First-principles data

| compound | system | method | remark | result |
|---|---|---|---|---|
| monoclinic (P21/c) HfO2 with La on 12.5% of the cation sites and compensating vacancies on 3.12% of the O sites, with the dopants clustered on neighbouring sites | Hf28La4O62 cell at its equilibrium lattice parameters | DFT (r2SCAN) | not checked against measurements | tr(ε∞)/3 4.49 |
| the Σ21 (111) twist grain boundary in fluorite NiSi2 | - | r2SCAN + Landauer transport | this method missed its lab check on pure metals' clean boundaries | specific resistance 3.64 fΩ m²; mean probability of electron backscattering at the interface 67.5 %; Landauer G/A 0.1856 ×10¹⁵ S/m² |